Computed values

amorphous Ga-Zn oxide (Ga:Zn = 5:1), O atom (bonded to 4 Ga at 1.90 to 2.25 Å), defect-free, quenched sample 5 by HSE06 on r²SCAN geometries (remark: such values missed their lab check; a learned potential made the glass; the sign means little, as η is near 1) -> ¹⁷O QCC (C_Q) 3.38 MHz
amorphous gallium-zinc oxide (2:1 Ga:Zn), O atom (of a hydroxyl; neighbours Ga at 1.87 Å (which has 4 O), Zn at 2.06 Å (4 O), Ga at 2.32 Å (6 O); H at 0.979 Å; 0.98 Å from the defect) at an O vacancy holding two H (charge +2; as one H on metal and a hydroxyl; the missing O was bonded to 2 Ga and 1 Zn; nearest metals Ga at 1.7 Å, Zn at 2.0 Å, Ga at 2.5 Å, Zn at 2.9 Å and Ga at 3.1 Å) by DFT (r2SCAN) (remark: such values missed their lab check; a learned potential made the glass; includes a lasting rearrangement of the glass) -> ¹⁷O QCC (C_Q) -5.71 MHz, quadrupolar asymmetry parameter ηQ 0.39
amorphous In-Ga-Zn oxide (In:Ga:Zn = 1:3:6), O atom (bonded to 1 In and 3 Zn; 3.77 Å from the defect) at interstitial H (charge +1; as a hydroxyl; nearest metals Zn at 2.3 Å, Zn at 2.4 Å, Zn at 2.5 Å, Ga at 2.8 Å and Zn at 2.8 Å) by DFT (r2SCAN) (remark: such values missed their lab check; a learned potential made the glass) -> ¹⁷O QCC (C_Q) 4.62 MHz, quadrupolar asymmetry parameter ηQ 0.39
amorphous indium-gallium oxide (1:5 In:Ga), O atom (bonded to 3 Ga at 1.85 to 1.94 Å), quenched, defect-free, sample ID 6 by DFT (r2SCAN) (remark: such values missed their lab check; a learned potential made the glass) -> ¹⁷O QCC (C_Q) 6.44 MHz, quadrupolar asymmetry parameter ηQ 0.32